Computed values

Pb$_{3}$Sn$_{2}$Se$_{5}$ (space group Immm) / PET-MAD-S 1.6 (machine-learned potential) / mean atomic volume 28.8 Å3/atom
Ba$_{2}$LaO$_{3}$ (space group C2/m) / MACE-MPA-0 (machine-learned potential) / mean atomic volume 20.6 Å3/atom